First-principles data

* C substituting Si at the Σ3 (111)[1-10] symmetric tilt GB in Fm3̄m fluorite NiSi2, one impurity atom per 0.88 nm²: GGA-PBEsol (remark: not checked against measurements) segregation energy from a substitutional site in bulk NiSi2 (negative if bound) (most stable site) -0.35 eV